Computed values

DFT (r2SCAN) predicts that NaYb(BH$_{4}$)$_{4}$ in C2/c, monoclinic has a spontaneous magnetization of 0.052 T.
DFT (r2SCAN) predicts that Sc$_{6}$Sn$_{2}$O in P-3m1, trigonal has a N(E$_{F}$) including spin-orbit coupling of 0.57 per eV per atom.
DFT (r2SCAN) gives Ca$_{2}$PtAu$_{3}$Ga$_{4}$ in P-4m2, tetragonal a width of the hyperbolic frequency range of 0.00 eV and an interband ε$_{2}$ averaged over 800–2500 nm of 46.
DFT (r2SCAN) gives BaPd2In in P63/mmc a computed E$_{g}$ of 0.00 eV.
DFT (r2SCAN) gives Ca$_{3}$AuGa$_{3}$Ge$_{2}$ in P-62m, hexagonal an average Bader volume per Ca atom of 13.7 Å3, an average Bader volume per Au atom of 27.7 Å3, an average Bader volume per Ga atom of 19.8 Å3 and an average Bader volume per Ge atom of 29.2 Å3.
r²SCAN+rVV10 shifted to the HSE06 gap predicts that Sr3Ac2UP6 in C2/m has a principal index of refraction at λ = 589 nm with vibration direction 35° from c of 3.20, a b-axis refractive index at 589 nm of 3.52 and a refractive index at 589 nm in a direction 16° from the a axis of 3.81.
DFT (r2SCAN) predicts that ZnCr$_{5}$Se$_{8}$ in F-43m, cubic has a Zn 3d orbital occupancy per atom of 10, a mean energy of the filled zinc 3d states measured from the Fermi level of -7.33 eV, a Cr 3d orbital occupancy per atom of 4.7, a mean energy of the filled chromium 3d states measured from the Fermi level of -2.32 eV, a Se 4p orbital occupancy per atom of 4.7 and a mean energy of the filled selenium 4p states measured from the Fermi level of -3.25 eV.
DFT (r2SCAN) predicts that Rb$_{6}$Au$_{4}$F in P4/mnc, tetragonal has a mean net atomic charge of Rb from Bader analysis of 0.75 e, a mean net atomic charge of Au from Bader analysis of -0.90 e and a mean net atomic charge of F from Bader analysis of -0.89 e.